Computed values

PET-OMAD-S (machine-learned potential) gives Cs5AuAsP (R3m) a G_H of 6.76 GPa, an E_Hill of 18.01 GPa, a maximum zone-centre phonon frequency ω_max of the modelled cell of 296.4 cm⁻¹, an energy relative to the composition-weighted average of Cs5AuAs2 and Cs5AuP2 in their R-3m forms of -0.195 meV atom⁻¹, a polycrystalline Poisson's ratio ν (Hill average) of 0.332 and a v_L (polycrystal) of 2.222 km/s.

PBEsol predicts that YScAlN3 (Cm) has a G_H of 108.9 GPa, an E_Hill of 268.3 GPa, an energy relative to the composition-weighted average of Sc2AlN3 and Y2AlN3 in their C2/m forms of 46.30 meV atom⁻¹, a polycrystalline Poisson's ratio ν (Hill average) of 0.232, a v_L (polycrystal) of 8.008 km/s and a transverse elastic wave velocity in the polycrystal of 4.731 km/s.

r2SCAN predicts that spinel titanium disulphide has a G_H of 34.25 GPa, an E_Hill of 84.89 GPa, an elastic constant C11 of 87.17 GPa, an elastic constant C12 of 37.74 GPa, an elastic constant C44 of 42.62 GPa and a polycrystalline Poisson's ratio ν (Hill average) of 0.239.

MACE-MPA-0+D3(BJ) (machine-learned potential) predicts that Sn6Se11S (Cm) has a G_H of 16.38 GPa, an E_Hill of 41.27 GPa, a maximum zone-centre phonon frequency ω_max of the modelled cell of 276.4 cm⁻¹, an energy relative to the composition-weighted average of SnS2 and SnSe2 in their R-3m forms of 2.540 meV atom⁻¹ and a polycrystalline Poisson's ratio ν (Hill average) of 0.260.

PBEsol predicts that ZnIn2SnN4 (Pmm2) has a G_H of 55.52 GPa, an E_Hill of 146.6 GPa, a maximum zone-centre phonon frequency ω_max of the modelled cell of 625.1 cm⁻¹, a polycrystalline Poisson's ratio ν (Hill average) of 0.320, a v_L (polycrystal) of 5.593 km/s and a transverse elastic wave velocity in the polycrystal of 2.875 km/s.

PET-OMAD-S+D3(BJ) (machine-learned potential) predicts that AgPbI3 (Cmc21) has a G_H of 5.55 GPa, an E_Hill of 15.12 GPa and a polycrystalline Poisson's ratio ν (Hill average) of 0.361.

PET-MAD-S 1.6 (machine-learned potential) predicts that InGaAl8As4Sb6 (Pm) has a G_H of 30.14 GPa, an E_Hill of 76.49 GPa, a maximum zone-centre phonon frequency ω_max of the modelled cell of 359.0 cm⁻¹, a polycrystalline Poisson's ratio ν (Hill average) of 0.269, a Vickers hardness (empirical model) of 4.552 GPa and a v_L (polycrystal) of 4.674 km/s.

PET-OMat-S (machine-learned potential) gives Fe2As2SbP (C2/m) a G_H of 78.47 GPa, an E_Hill of 194.7 GPa, a maximum zone-centre phonon frequency ω_max of the modelled cell of 357.0 cm⁻¹, an energy relative to the composition-weighted average of FeAsP and FeAsSb in their P2/m forms of -16.26 meV atom⁻¹, a polycrystalline Poisson's ratio ν (Hill average) of 0.240 and a v_L (polycrystal) of 5.633 km/s.

PET-MAD-S 1.6 (machine-learned potential) predicts that Au3Cu2 (C2/m) has a G_H of 28.48 GPa, an E_Hill of 79.55 GPa, a polycrystalline Poisson's ratio ν (Hill average) of 0.397, a v_L (polycrystal) of 3.277 km/s, a transverse elastic wave velocity in the polycrystal of 1.357 km/s and a θ_D^el of 183.7 K.

PET-OMAD-S (machine-learned potential) predicts that Zr5Ga3 (I4/mcm) has a G_H of 40.36 GPa, an E_Hill of 107.1 GPa, an elastic constant C11 of 185.8 GPa, an elastic constant C12 of 84.14 GPa, an elastic constant C13 of 57.85 GPa and an elastic constant C33 of 165.8 GPa.

PBEsol gives WMoAl2N4 (P3m1) a G_H of 100.8 GPa, an E_Hill of 266.1 GPa, an elastic constant C11 of 376.3 GPa, an elastic constant C12 of 165.5 GPa, an elastic constant C13 of 153.2 GPa and an elastic constant C33 of 536.2 GPa.

PET-OMAD-S (machine-learned potential) predicts that Cd5SSe4 (I-4) has a G_H of 14.47 GPa, an E_Hill of 39.79 GPa, an elastic constant C11 of 68.81 GPa, an elastic constant C12 of 42.74 GPa, an elastic constant C13 of 47.57 GPa and an elastic constant C33 of 63.56 GPa.

PET-OMAD-S (machine-learned potential) predicts that Sn6Si3Ge (Cm) has a G_H of 23.62 GPa, an E_Hill of 61.42 GPa, a maximum zone-centre phonon frequency ω_max of the modelled cell of 426.9 cm⁻¹, an energy relative to the composition-weighted average of Sn3Si2 and Sn3Ge2 in their Imm2 forms of 0.078 meV atom⁻¹, a polycrystalline Poisson's ratio ν (Hill average) of 0.300 and a Vickers hardness (empirical model) of 3.567 GPa.

PBEsol predicts that CdSbO3 (R3) has a G_H of 33.31 GPa, an E_Hill of 91.33 GPa, an elastic constant C11 of 205.7 GPa, an elastic constant C12 of 139.2 GPa, an elastic constant C13 of 75.75 GPa and an elastic constant C33 of 130.7 GPa.

MACE-MPA-0 (machine-learned potential) predicts that Fe2Rh4Pt3 (C2/m) (remark: not the ground state) has a G_H of 112.1 GPa, an E_Hill of 291.1 GPa, a maximum zone-centre phonon frequency ω_max of the modelled cell of 203.0 cm⁻¹, a polycrystalline Poisson's ratio ν (Hill average) of 0.298, a v_L (polycrystal) of 5.223 km/s and a transverse elastic wave velocity in the polycrystal of 2.801 km/s.

PET-OMat-S (machine-learned potential) predicts that CsKSiH6 (F-43m) has a G_H of 7.55 GPa, an E_Hill of 19.37 GPa, an elastic constant C11 of 26.10 GPa, an elastic constant C12 of 9.17 GPa, an elastic constant C44 of 7.00 GPa and a polycrystalline Poisson's ratio ν (Hill average) of 0.282.